First-principles data

Formula & Space group & Case & Theory & Remark & Residual resistivity ρ_↑ of the spin channel parallel to the initial magnetic moments [μΩ·cm] & Residual resistivity ρ_↓ of the spin channel antiparallel to the initial magnetic moments [μΩ·cm] \\
\hline
Co2Si & Pnma & antisite disorder, long-range order parameter 0.74, where 1 is ordered and 0 random, begun with parallel moments, atoms at rest, averaged over directions & r²SCAN + Kubo-Greenwood on PBEsol geometries & not checked against measurements; may be somewhat high, as the method gives the perfect crystal a resistivity too; the host has few or slow carriers, so it may be off severalfold; any ferromagnetism of this host is weak, and may not be real; this functional tends to overestimate metals' moments & 190 & 650 \\